According to r²SCAN + SOC, rhombohedral Fe₂Co₃ intermetallic (#166) has an orbital contribution to the Fe magnetic moment with spins oriented along the c axis of 0.052 μB and a m_orb(Fe) for M ∥ a of 0.054 μB.